{"compound": "AlB₃N₄", "space_group": "Imm2", "system": "at p = 1.5 GPa", "method": "GFN1-xTB (tight binding)", "remark": "doubtful", "hole eff. mass (directional harmonic avg.) [m₀]": 1.343}